DFT results

HSE06 hybrid DFT predicts that an O vacancy with added H near the interface of orthorhombic Hf0.5Zr0.5O2(100) on amorphous SiO2 (3.0 Å into the orthorhombic Hf0.5Zr0.5O2 from interface 1) (remark: one site in one model; a nearby site is lower; a lower state of another sort isn't counted; the passivant doesn't stay bonded at the defect; its depth differs with its charge; not checked against measurements) has a binding energy (positive if bound) relative to interstitial H 6.2 Å into the orthorhombic Hf0.5Zr0.5O2 (Fermi level at the VBM of orthorhombic Hf0.5Zr0.5O2) of 0.37 eV and a binding energy (positive if bound) relative to interstitial H 6.2 Å into the orthorhombic Hf0.5Zr0.5O2 (Fermi level at mid-gap of orthorhombic Hf0.5Zr0.5O2) of 0.37 eV.